formula; space group; case; functional; remark; theoretical lowest direct bandgap [eV]; expt.
Cs2AgInCl6 double perovskite; Fm-3m; -; r2SCAN; -; 1.60; -
LiBH4 (lithium borohydride); Pnma; -; PBE0; -; 9.07; -
rutile germanium dioxide; P42/mnm; -; r2SCAN+D3; -; 2.60; optical gap = 5.35 eV (rutile, direct-allowed transition)
Sm2O3 (samarium oxide); C2/m; structure from r2SCAN relaxation; G0W0@PBE; 4f levels left out; 5.82; Sm2O3 (B-form, C2/m): optical gap = 5.04 eV (film, 298 K, UV absorption edge)